barium strontium gold phosphide BaSrAuP [F-43m, #216]
functional: PBEsol+D3(BJ)
computed smallest direct gap: 0.734 eV